DFT results

Na2NiPdF6 (sodium nickel palladium fluoride) (I4/m, #87) by PBE -> net magnetic moment 0.00 μB per atom
Pd2Al2Si (palladium aluminum silicide) (P-3m1, #164), (10-10) surface plane by r2SCAN -> work function 4.88 eV
LiV2B6 (P6/mmm) by PBE -> volume 7.8 Å³ per atom
CuInMo2O8 (copper indium molybdenum oxide) (R-3, #148) by r2SCAN -> density 2.85 g/cm³, energy above competing phases 48 meV/atom, cohesive energy 5.17 eV/atom
AlWO4 (aluminum tungsten oxide) (C2/m, #12) by r2SCAN -> formation energy -2.71 eV per atom
RbHg2 (P6/mmm) by r2SCAN -> net magnetic moment 0.00 μB per atom
KMnCrTe2 (potassium manganese chromium telluride) (Cccm, #66) by r2SCAN -> net magnetic moment 0.00 μB per atom
intermetallic Li3RhIn2 (P-3m1, #164) by r2SCAN -> formation energy -0.41 eV per atom
intermetallic CrIr3 (Pm-3m, #221) by PBE -> computed band gap 0.00 eV
RbInH (rubidium indium hydride) (R-3m, #166) by r2SCAN -> net magnetic moment 0.00 μB per atom
RbPoF5 (Ima2, #46) by r2SCAN -> density 5.38 g/cm³, energy above competing phases 15 meV/atom, cohesive energy 3.65 eV/atom
NbOCl3 (P-42_1m, #113) by r2SCAN+rVV10 -> density 3.14 g/cm³, energy above competing phases -20 meV/atom, cohesive energy 4.69 eV/atom [expt.: NbOCl3 (P42/mnm): density = 3.05 g/cm³]
Br (Pm-3m, #221) by r2SCAN+D3 -> net magnetic moment 0.00 μB per atom
CaBiO2I (P21/m) by r2SCAN+rVV10 -> net magnetic moment 0.00 μB per atom
AgSr2O3 (Immm) by r2SCAN -> volume 15.7 Å³ per atom
HfP2 (hafnium phosphide) (Pnma, #62) by r2SCAN+rVV10 -> formation energy -1.04 eV per atom
Ti3Pt4Ge4 (titanium platinum germanide) (P-43m, #215) by r2SCAN (remark: the magnetic order is undecided) -> largest atomic moment 0.08 μB, magnetisation 0.03 T, size of the spin polarisation at Fermi level 30 %, lead of parallel spins over the best other order 1 meV per magnetic atom
TlSnSbSe3 (P6_3, #173) by r2SCAN+rVV10 -> energy above competing phases 49 meV/atom
intermetallic GdAg2Hg4 (I4/mmm, #139) by r2SCAN -> formation energy -0.18 eV per atom
Cs2HgMnCl6 (Fm-3m) by r2SCAN+U -> largest atomic moment 4.47 μB, magnetisation 0.00 T, lead of parallel spins over the best other order -20.3 meV per magnetic atom
Ti3AuH3 (titanium gold hydride) (Pm-3n, #223) by r2SCAN -> net magnetic moment 0.00 μB per atom
Mn12Ge4N3 (P4/m) by r2SCAN -> net magnetic moment 0.00 μB per atom
BiCuS2 (bismuth copper sulfide) (P3m1, #156) by r2SCAN -> net magnetic moment 0.00 μB per atom
ZnS2O7 (C2/c) by r2SCAN -> density 3.17 g/cm³, energy above competing phases 7 meV/atom, cohesive energy 4.16 eV/atom
double perovskite Ba2YBiO6 (Fm-3m, #225) by HSE06 -> computed band gap 3.86 eV
intermetallic YThPt2 (Amm2, #38) by r2SCAN -> volume 23.3 Å³ per atom
NdMnNiGe2 (neodymium manganese nickel germanide) (I-4m2, #119) by r2SCAN (remark: 4f moments left out) -> largest atomic moment 3.61 μB, magnetisation 0.55 T, size of the spin polarisation at Fermi level 8 %, lead of parallel spins over the best other order 74 meV per magnetic atom
BaHgPb (P3m1) by r2SCAN -> formation energy -0.63 eV per atom
NaAg3Bi2O6 (sodium silver bismuth oxide) (C2/c, #15) by DD-r2SCANH with spin-orbit coupling -> excess of the least direct gap over the band gap by DD-r2SCANH 0.09 eV
NiCoF4 (I41md) by r2SCAN+U -> largest atomic moment 2.63 μB, magnetisation 0.00 T, lead of parallel spins over the best other order -16 meV per magnetic atom
KLiSi2O5 (P2_1, #4) by r2SCAN -> computed band gap 5.58 eV
Li8CeC (lithium cerium carbide) (I4/mmm, #139) by r2SCAN -> density 1.70 g/cm³, energy above competing phases 76 meV/atom, cohesive energy 2.41 eV/atom, states at Fermi level 0.53 per eV per atom